α-cristobalite SiO2(101) with 4.9 single silanols per nm², gain peak (mostly the bend of CH bonded to two C and Ru; the higher in wavenumber of 2 such) in the infrared difference spectrum (after less before, reacting groups only, field normal to the surface, 20 cm-1 line width) of the step O-H* + Ru(EtCp)(dmpd) → O-Ru(EtCp)* + Hdmpd (dmpd = 2,4-dimethylpentadienyl), 1.6 nm² cell | r2SCAN+rVV10 (remark: such values missed their lab check in r2SCAN+rVV10; the product may have lower forms) | harm. freq.: 1394 cm⁻¹
otherwise H-covered 3C-SiC(001)-2×1, band of the bend of SiH bonded to two C and Si (the lower in wavenumber of 2 such; one mode per cell) at the reacting site after the step C2H2(g) → C2H2* (at the two atoms of one dimer (bare Si and bare Si)), 1.5 nm² cell | r2SCAN+rVV10 (remark: the product may have lower forms; less sure, as it couples to atoms that were held) | harm. freq.: 665 cm⁻¹ | vibrational wavenumber in the harmonic approximation with hydrogen exchanged for deuterium: 505 cm⁻¹
Si (silicon), nitrogen interstitial paired with the hydrogen interstitial, charge 0, C1 symmetry, local vibrational mode: the 2nd highest of 4, a bend or wag of H across its bond to N | RPBE at r2SCAN's lattice (remark: the structure may be metastable in r2SCAN) | harmonic wavenumber for a supercell of 64 lattice sites with single-k-point sampling: 1180 cm⁻¹
(0001) face of beta-Si₃N₄ carrying 6.0 NH₂ sites and 6.0 NH sites per nm², band of the antisymmetric deformation of SiH3 bonded to N (2 modes per cell) at the reacting site after the step N-H* + SiH3(NiPr2) → N-SiH3* + HNiPr2, cell covering 1.5 square nanometres | r2SCAN+rVV10 (remark: such values missed their lab check in r2SCAN+rVV10; the product may have lower forms) | intensity-weighted mean harmonic frequency: 954 cm⁻¹ | vibrational wavenumber in the harmonic approximation with hydrogen exchanged for deuterium: 687 cm⁻¹
gaseous OsH3⁻, triplet, anion of: osmium trihydride | ωB97X-D3(BJ) (remark: a ground state's spin is unsure) | harmonic vibrational frequency of mode 1 of 6 (ascending order): 72 cm⁻¹ | harmonic vibrational frequency of mode 2 of 6 (ascending order): 137 cm⁻¹ | harmonic vibrational frequency of mode 3 of 6 (ascending order): 779 cm⁻¹ | harmonic vibrational frequency of mode 4 of 6 (ascending order): 1565 cm⁻¹ | harmonic vibrational frequency of mode 5 of 6 (ascending order): 1944 cm⁻¹ | harmonic vibrational frequency of mode 6 of 6 (ascending order): 2081 cm⁻¹
wurtzite GaN (P63mc), P on N's site next to interstitial H, charge +1, Cs symmetry, local vibrational mode: the highest of 6 found about its light atoms, mainly a stretch of N-H | HSE06 at r2SCAN's lattice (remark: the structure may be metastable in r2SCAN) | harm. freq.: 3390 cm⁻¹
InGaZnO₄ (IGZO) (P2/m), phosphorus dopant on an oxygen site, Ga and Zn ordered in rows, charge +1, C1 but nearly Cs symmetry, local vibrational mode: the only one, mainly a stretch of O-P | RPBE at r2SCAN's lattice (remark: its lab check passed, but had no case like this; the structure may be metastable in r2SCAN; may lie within the host's longitudinal optical band) | harm. freq.: 708 cm⁻¹
monoclinic hafnium oxide, hydrogen interstitial paired with a scandium dopant on a hafnium site, charge 0, C1 symmetry, local vibrational mode: the highest of 3, mainly a stretch of O-H | PBEsol at r2SCAN's lattice (remark: rough, as the stretch pulls hard on its neighbours) | harm. freq.: 3015 cm⁻¹
H/Si₀.₅Ge₀.₅(001)-(2×1) (covered except at the reacting site), band of the antisymmetric Si-H stretch of SiH3 bonded to Si (4 modes per cell) at the reacting site after the step Si2H6(g) → SiH3* + SiH3* (at the two atoms of one dimer (bare Si and bare Si)), cell covering 2.5 square nanometres | PBEsol (remark: the product may have lower forms) | intensity-weighted mean harmonic frequency: 2142 cm⁻¹
Ge(100)-(2×1), with one H on each dimer atom, band of the Hf-N stretch of N bonded to two C and Hf (mixed with the rock of CH3 bonded to C; the higher in wavenumber of 2 such; one mode per cell) at the reacting site after the step Ge-H* + Hf(NEtMe)4 → Ge-Hf(NEtMe)3* + HNEtMe, 1.3 nm² cell | rev-vdW-DF2 (remark: the product may have lower forms) | harm. freq.: 563 cm⁻¹
(0001)-oriented α-Al₂O₃ with a hydroxylated surface (15.3 bridging OH sites/nm²), loss peak (mostly the O-H stretch of hydrogen-bonded OH bonded to two Al; the higher in wavenumber of 2 such) in the infrared difference spectrum (after less before, reacting groups only, field normal to the surface, 20 cm-1 line width) of the step O-H* + O-MoF5* → (O)2MoF4* + HF (earlier: MoF6 binds at O-H and loses F as HF), cell covering 1.4 square nanometres | r2SCAN+rVV10 (remark: such values missed their lab check in r2SCAN+rVV10; the product may have lower forms) | harm. freq.: 3827 cm⁻¹
HfZrO4 (Pc), interstitial H next to interstitial H, polar orthorhombic phase, Hf and Zr in alternate (001) planes, charge 0, C1 symmetry, local vibrational mode: the 3rd highest of 4, mainly a rattling of the whole H2 molecule | PBEsol at r2SCAN's lattice | harm. freq.: 953 cm⁻¹
pristine Ru(0001) slab, band of the in-plane vibration of H bonded to three Ru (the lower in wavenumber of 2 such; one mode per cell) at the reacting site after the step EtSH → SEt* + H* (EtSH dissociates at a bond to H), cell covering 1.0 square nanometres | r2SCAN+rVV10 (remark: such values missed their lab check in r2SCAN+rVV10; the product may have lower forms) | harm. freq.: 763 cm⁻¹ | vibrational wavenumber in the harmonic approximation with hydrogen exchanged for deuterium: 540 cm⁻¹
hexagonal La2O3 (P-3m1), interstitial H, charge +1, Cs symmetry, local vibrational mode: the 2nd highest of 3, a bend or wag of H across its bond to O | RPBE at r2SCAN's lattice (remark: the structure may be metastable in r2SCAN) | harm. freq.: 1142 cm⁻¹
gaseous HfCl(OH), name: chloro(hydroxo)hafnium | ωB97X-D3(BJ) | harmonic vibrational frequency of mode 1 of 6 (ascending order): 50 cm⁻¹ | harmonic vibrational frequency of mode 2 of 6 (ascending order): 371 cm⁻¹ | harmonic vibrational frequency of mode 3 of 6 (ascending order): 462 cm⁻¹ | harmonic vibrational frequency of mode 4 of 6 (ascending order): 471 cm⁻¹ | harmonic vibrational frequency of mode 5 of 6 (ascending order): 706 cm⁻¹ | harmonic vibrational frequency of mode 6 of 6 (ascending order): 3994 cm⁻¹
hafnon (hafnium silicate), hydrogen interstitial paired with a nitrogen dopant on an oxygen site, charge 0, C1 symmetry, local vibrational mode: the 2nd highest of 3, a bend or wag of H across its bond to N | HSE06 at r2SCAN's lattice (remark: may lie within the host's longitudinal optical band) | harm. freq.: 1164 cm⁻¹
bixbyite indium oxide, nitrogen dopant on an oxygen site paired with a fluorine dopant on an oxygen site, charge 0, C1 symmetry, local vibrational mode: the only one | r2SCAN (remark: its lab check passed, but had no case like this) | harm. freq.: 675 cm⁻¹ | harmonic vibrational frequency with the defect's ¹⁴N replaced by ¹⁵N: 657 cm⁻¹